compound	space group	system	theory	remark	solution energy (against bulk Zn and bulk Mo) [eV]
molybdenum carbide (MoC)	P-6m2, No. 187	Zn at the Mo position	DFT-r2SCAN	not checked against measurements	4.22